Calculated properties

Calculations on an O atom (neighbours In at 2.13 Å (which has 5 O), In at 2.15 Å (6 O), In at 2.16 Å (6 O)) in low-density a-InGaZnO4 model with ρ = 5.24 g·cm⁻³ (no defects, quench #2, broadening = 1 eV, energy calibrated to expt. ZnO peak) with r²SCAN with half a core hole (remark: not checked against measurements; a learned potential made the glass) yield a maximum cross-section σ_max of the 1st of 3 O K-edge absorption peaks of 1.31 Mb, an absolute height of the 2nd of 3 peaks in the oxygen K-edge absorption spectrum of 0.81 Mb and a peak absorption cross section σ_peak at the oxygen K edge (3rd peak out of 3) of 0.60 Mb.